Calculated properties

compound  symmetry  case  functional  remark  result
B<sub>3</sub>C<sub>2</sub>Y<sub>2</sub>  Cmmm, no. 65  -  r2SCAN  -  imaginary part of the dielectric constant due to interband transitions at 0.5 eV 17; imaginary part of the dielectric constant due to interband transitions at 0.75 eV 11; imaginary part of the dielectric constant due to interband transitions at 1 eV 8.4; imaginary part of the dielectric constant due to interband transitions at 1.25 eV 7.4; imaginary part of the dielectric constant due to interband transitions at 1.5 eV 8.4; imaginary part of the dielectric constant due to interband transitions at 2 eV 7.5
La2IrCuSn4  Amm2  119Sn Mössbauer spectrum  r2SCAN  -  average isomer shift relative to CaSnO<sub>3</sub> or SnO<sub>2</sub> 1.79 mm/s
Mg<sub>7</sub>Pd<sub>2</sub>Zn<sub>2</sub>  C2/m, no. 12  -  r2SCAN  -  atomic volume 18.2 Å^3/atom
Ba2SrYS4  P2/m  -  r2SCAN+rVV10  -  ħω_p 3.33 eV; rms electron group velocity at E<sub>F</sub> 6.98 ×10⁵ m/s; ρλ 31.1 ×10⁻¹⁶ Ω m²; ω<sub>p</sub>,min 3.11 eV; largest principal value of ω<sub>p</sub> 3.50 eV; best-axis ρλ 28.7 ×10⁻¹⁶ Ω m²
Nb<sub>5</sub>Sn<sub>6</sub>Ti<sub>5</sub>  Amm2, no. 38  -  r2SCAN  -  partial DOS of Ti 3d states at E<sub>F</sub> per eV and Ti atom 0.96; partial DOS of Nb 4d states at E<sub>F</sub> per eV and Nb atom 0.70; partial DOS of Sn 5s states at E<sub>F</sub> per eV and Sn atom 0.012; partial DOS of Sn 5p states at E<sub>F</sub> per eV and Sn atom 0.087
Mg<sub>8</sub>PtSn<sub>2</sub>  Immm, no. 71  -  r2SCAN  -  L* value 87; CIELAB a* -2; color parameter b* -1; CIELAB chroma C* 3
BaCeS<sub>3</sub>  Pnma, no. 62  -  r2SCAN+rVV10  -  shear modulus 23.4 GPa; elastic modulus 62.0 GPa; negative ratio of transverse to axial strain 0.33; mass density 4.39 g/cc; incompressibility K 59.5 GPa; A^U 0.53
CGe<sub>2</sub>Sc<sub>2</sub>Y<sub>2</sub>  I4/mmm, no. 139  -  HSE06  -  theoretical bandgap energy 0.00 eV
Ca<sub>2</sub>Pt<sub>2</sub>Sr  Cmc2<sub>1</sub>, no. 36  -  r2SCAN  -  main component V<sub>zz</sub> of the EFG tensor at Sr 5.41 ×10²¹ V/m²; Sr quadrupolar asymmetry parameter η<sub>Q</sub> 0.14; absolute value of eQV_zz/h at the strontium nucleus 39.9 MHz; highest Sr NQR frequency 6.64 MHz
BaCl<sub>2</sub>Cu<sub>2</sub>O<sub>6</sub>Te<sub>2</sub>  P2<sub>1</sub>, no. 4  -  r2SCAN  -  Pugh's ratio B/G 2.02; longitudinal wave velocity 3.86 km/s; transverse elastic wave velocity v<sub>t</sub> 2.11 km/s; mean sound velocity v<sub>m</sub> 2.35 km/s; Debye temperature θ<sub>D</sub> 269 K; amorphous limit of the lattice thermal conductivity 0.66 W m-1 K-1
CaMn<sub>2</sub>O<sub>10</sub>P<sub>2</sub>  Fddd, no. 70  -  r2SCAN+U shifted to the HSE06 gap  -  static refractive index n(0) 2.18; optical dielectric constant 4.77; refractive index n (λ = 589 nm) 2.39; optical anisotropy Δn in the long-wavelength limit 0.305; double refraction for 589 nm light 0.419; lowest photon energy with direct absorption coefficient α<sub>dir</sub> ≥ 1 μm⁻¹ 1.99 eV
K3Ac2BiO6  C2/m  -  r2SCAN shifted to the HSE06 gap  -  lowest photon energy with direct absorption coefficient α<sub>dir</sub> ≥ 1 μm⁻¹ 4.62 eV; theoretical E<sub>onset</sub> − E<sub>g</sub> 0.00 eV; lowest photon energy with direct absorption coefficient α<sub>dir</sub> ≥ 10 μm⁻¹ 4.64 eV; 589 nm absorption coefficient due to k-conserving transitions 0.00 per μm; photovoltaic efficiency limit of a 0.5 μm film from direct optical transitions 0.0 %
MnNa<sub>4</sub>O<sub>6</sub>Sb  P1, no. 1  -  r2SCAN+U  -  absolute value of eQV_zz/h at the antimony nucleus 89.4 MHz; highest Sb NQR frequency 26.4 MHz
Pt<sub>5</sub>Ti<sub>6</sub>Zn  C2/m, no. 12  -  r2SCAN  -  DOS at E<sub>F</sub> with SOC 0.65 per eV per atom; cohesive energy per atom with spin-orbit coupling (SOC) 5.45 eV/atom
BiO<sub>7</sub>Pr<sub>3</sub>  Cmcm, no. 63  -  r2SCAN  4f levels left out  energy above hull (E<sub>hull</sub>) 0.0 meV atom⁻¹; mass density 7.18 g/cc; formation energy E<sub>f</sub> calculated with spin–orbit coupling (SOC) -2.792 eV/atom
CNZr<sub>6</sub>  P-31c, no. 163  -  r2SCAN  -  shear modulus 58.7 GPa; elastic modulus 153 GPa; negative ratio of transverse to axial strain 0.31; mass density 6.36 g/cc; incompressibility K 132 GPa; A^U 0.35